DFT results

amorphous InGaZnO_x (In/Ga/Zn molar ratio 1/4/1), Ga atom (bonded to 4 O at 1.81 to 1.87 Å) (the 2nd highest in coupling of 3 such), non-defective cell, melt-quench realization 6 by LAK on r²SCAN geometries (remark: such values missed their lab check; a learned potential made the glass; the sign means little, as η is near 1) -> ⁷¹Ga C_Q -11.2 MHz
reconstructed amorphous SiO2 with F, one impact of a neutral 35 eV Ar atom, normal incidence at 0 K, aimed 0.1 Å off the highest Si, the path missing an F 0.8 Å above the top by 0.89 Å and an Si 0.4 Å below the top by 0.10 Å, z measured downward from the host's highest atom, negative above it by r²SCAN molecular dynamics (remark: one trajectory, not a mean; a learned potential made the glass) -> instantaneous depth of the bombarding particle 34.9 fs into the trajectory -0.85 Å, instantaneous depth of the bombarding particle 51.2 fs into the trajectory -0.93 Å, instantaneous depth of the bombarding particle 65.7 fs into the trajectory -1.21 Å, instantaneous depth of the bombarding particle 80.3 fs into the trajectory -1.50 Å
amorphous Ni45Al30C25, melt-quenched, atoms at rest by PBEsol + Kubo-Greenwood (remark: the same calculation in r2SCAN missed its lab check on glasses; some light atoms bonded to each other; not fully relaxed; a learned potential made the glass) -> ρ_res 195 micro-ohm cm
single Pt adatom on Al(111) with both in-plane lattice constants reduced by 3% by r²SCAN+rVV10 -> place-exchange energy with a surface atom -0.949 eV
the aqueous cleavage of the Si-N bond of SiCl(OH)2-NHSiH3 (a cluster model of nitride with leftover Cl) by HF2⁻ with NH4⁺, 3 further explicit waters, etchant at 1 mol/L, its parts already together, associative path by r²SCAN-D4/SMD//B3LYP-D4 (remark: this method missed its lab check) -> complexation free energy at 25 °C (reactant complex minus separated reactants) 7.9 kJ mol⁻¹, ΔG‡(TS1) vs. separated reactants (Si–F formation + H transfer, 25 °C) 35.7 kJ mol⁻¹, G_rel of the 1st intermediate (adduct, T = 25 °C, referenced to separated reactants) 2.2 kJ mol⁻¹, TS2 free energy vs. free reactants (2 H transfers, 25 °C) 7.4 kJ mol⁻¹, relative Gibbs energy of the adduct INT2 (25 °C, separated reactants as zero) -11.4 kJ mol⁻¹, Gibbs free energy of TS3 (Si-N bond cleavage) relative to the separated reactants at 25 °C -2.5 kJ mol⁻¹
reaction IrCp(CO)2* → Ir(cyclo[CCHCHCHCH])(CO)2* + H* on Ir(211) precovered with 7.7 O per nm², lateral cell area: 1.82 nm² by optB88-vdW//rev-vdW-DF2 (remark: the same calculation in rev-vdW-DF2 missed its lab check on clean surfaces' barriers; an adsorbed state may be short-lived; further bonds break past the saddle) -> activation energy (E_a) relative to the adsorbed reactant state 0.74 eV
OH-covered monoclinic HfO2(-111) (2.3 terminal OH nm⁻², 2.3 bridging OH nm⁻²), band of the antisymmetric Mo-O stretch of O bonded to Hf and Mo (one mode per cell) at the reacting site after the step O-MoO2Cl* + H2O → O-MoO2(OH)* + HCl (earlier: MoO2Cl2 binds at O-H and loses Cl as HCl), A_cell = 1.3 nm² by DFT (PBEsol) (remark: the product may have lower forms) -> mean length of the bonds involved in the stretch 1.793 Å
(110) face of bare molybdenum, ordered monolayer of the sulfonic acid C6H6O3S (R-SO3H → RSO3* + ½ H2, R = phenyl), packing density 3.58 molecules/nm², 1 per supercell by optB88-vdW on rev-vdW-DF2 geometries (remark: this kind of calculation missed its lab check; such changes were mostly too negative; noisy by about 0.05 eV) -> Φ_coated − Φ_uncoated -2.72 eV
short-circuited Re(0001)/wurtzite Zn0.67Mg0.33O(0001)/Re(0001) capacitor, monodomain film with 8 cation planes, chemically ordered with the minority cation in zigzag chains, lattice mismatch taken up by straining the hcp Re by RPBE on r²SCAN+rVV10 geometries (remark: not checked against measurements; an interface reacted; a band edge is near the Fermi level in r2SCAN+rVV10, so carriers may spill into the film) -> internal electric field along the film normal (positive along the polarization) 4.7 MV/cm
zinc-blende GaAs in F-43m, O on As's site next to Sn on Ga's site, charge +1, spin 1/2, about C3v symmetry, nucleus: As with 4 Ga at 2.44 to 2.46 Å, 4.81 Å from the atom with the most spin, mean of 3 alike by r²SCAN on HSE06 geometries (remark: this charge is never the stable one; the isotropic part lacks core polarization; in a test radical the isotropic part was over 25% off the all-electron value) -> ⁷⁵As isotropic hyperfine coupling constant a_iso -2.64 MHz, ⁷⁵As dipolar hyperfine coupling A_dip (A∥ = A_iso + 2A_dip) 1.07 MHz
reaction W((CH3)3CN)2(N(CH3)2)2* → W((CH3)3CN)2(CH3NCH2)(N(CH3)2)* + H* on Si-terminated tetragonal WSi2(112) by harmonic transition-state theory on r²SCAN+rVV10//rev-vdW-DF2 (remark: the same calculation in rev-vdW-DF2 missed its lab check on barriers) -> 200 °C forward rate constant, log10(k/s⁻¹) -5.3, 300 °C forward rate constant, log10(k/s⁻¹) -2.0, 400 °C forward rate constant, log10(k/s⁻¹) 0.3, log10 of the reverse reaction rate per site in s⁻¹ at unit coverages and 300 °C -4.1
polar orthorhombic (Pca21) ZrO2 with Sc on 6.25% of the cation sites and H on 3.12% of the anion sites, stress-free, one quasi-random Zr30Sc2O62H2 cell, uniform polarization reversal with oxygen crossing the cation planes, through Pbcm by r²SCAN+rVV10 (remark: this method missed its lab check; real films switch at far lower fields) -> E_c,int from the path's maximum slope, forward direction 13.2 MV/cm, intrinsic coercive field from the maximum slope of the switching path, backward 13.3 MV/cm